DFT results

Pt$_6$CoIrSi$_8$ in No. 8 by WC -> average DOS within approximately ±0.4 eV of the Fermi level 0.248 states/eV per atom